cubic ZrAgIn (space group F-43m) / evGW@r²SCAN (remark: doubtful: the gap is so narrow that the bands may be crossed or inverted) / calculated band-gap energy: 0.09 eV
trigonal HfZr2S5Se (space group P3m1) / LDA / volume per atom: 21.3 Å³/atom
monoclinic In6BiSb2Te2Se (space group C2/m) / GAM / volume per atom: 32.8 Å³/atom
Na3Cu2AuC6 (space group C2/m) / B3LYP / volume per atom: 18.6 Å³/atom
triclinic AgBi3S6 (space group P-1) / HISS / calculated band-gap energy: 0.00 eV
rock-salt gallium arsenide / r2SCAN / average DOS within approximately ±0.2 eV of the Fermi level: 0.529 states/eV per atom / mean magnitude of the group velocity on the Fermi surface: 9.389 10⁵ m/s / E − E_ZB: 416.4 meV/atom
trigonal Sc3As2S (space group P-3m1), biaxial ε_∥ = +3.6%, (0001) plane / HSE12 (remark: without LO-TO splitting) / maximum zone-center phonon frequency (no LO-TO splitting): 274 cm^-1
Ru2CuAl3 (space group Amm2) / HSE06 / Debye temperature from elastic constants: 502.2 K
YNbO4 (space group P2/c), -2.4% uniaxial strain along [100] / HSE06 / a: 4.973 Å / cell parameter along the b axis: 5.479 Å / c-axis length: 5.328 Å / crystal density: 5.649 g/cm3 / average nearest-neighbour interatomic distance: 1.951 Å / shortest bond length from O to its first coordination sphere: 1.841 Å; vs lab value: unstrained YNbO4 (C2/c): density = 5.52 g/cm³
monoclinic ordered Cd2Ta0.5Nb0.5N3 (space group C2) / HSE06 / Debye temperature from elastic constants: 297.3 K
monoclinic Pb3ZnS3Te (space group Pm) / SevenNet-0 (machine-learned potential) / ΔH_f: -0.47 eV/atom
AgInSnTe2Se2 (space group P1) / r2SCAN / ΔH_f: -0.39 eV/atom
Ge2Sn5Si (space group Cmm2), -1.5% biaxial strain in the (001) plane / LDA / average DOS within approximately ±0.2 eV of the Fermi level: 0.123 states/eV per atom
monoclinic ordered Cs0.5K0.5GeF3 (space group Pm) / LDA / ΔH_f: -2.62 eV/atom
monoclinic CsRbCdMg2O4 (space group Cm) / PBEsol / ΔH_f: -1.76 eV/atom
trigonal ordered Mg0.75Cd0.25O (space group P3m1) / PBEsol / bulk elastic modulus: 113 GPa